First-principles data

* MgCd5S2Te4 (space group P3m1): PET-MAD-S 1.6 (machine-learned potential) (remark: without LO-TO splitting) highest Γ-point phonon frequency 362 cm⁻¹
* Co4GaAl3 (space group Pmmm): DFT-LDA (remark: doubtful: it includes the strain energy of another functional's geometry) enthalpy of formation -0.55 eV atom⁻¹